First-principles data

According to RPBE, phosphorus on W sites in the tetragonal WSi₂(110) / Ti-terminated TiN(111) coincidence interface (one solute atom per 0.71 nm², with TiN strained 1.2% and 0.4% to fit a 4:9 surface-cell match at 0.2° rotation) (remark: not checked against measurements; an idealized interface, with no sites tried inside the TiN) has an energy change on moving the solute from a substitutional site in bulk WSi₂ to the most stable segregation site of -3.32 eV.
At the r²SCAN level, Cl substituting for Si at the (211) twin boundary in C11b WSi2 (substituting on the most open Si site, one solute atom per 0.85 nm²) (remark: not checked against measurements) shows an E_seg vs. substitutional solute in bulk WSi₂ (E_seg < 0: segregation favored) of -1.93 eV.
At the RPBE level, S substituting for W at the coincidence interface of tetragonal WSi2(110) with Ta-terminated WC-type TaN(0001) (one solute atom per 0.71 nm², matched at 4:9 surface cells, rotated by 0.2°, TaN strained by 3.1% and 2.3%) (remark: not checked against measurements; an idealized interface, with no sites tried inside the TaN; the solute relaxes over 1 Å off that site) shows an energy change on moving the solute from a substitutional site in bulk WSi₂ to the most stable segregation site of -2.97 eV.